DFT results

PBEsol at r2SCAN's lattice predicts that the Si_Al defect in theta-Al2O3 (charge state +1, Cs symmetry) has a mean distance from Si to 4 O neighbours (for the defect's Si) of 1.655 Å.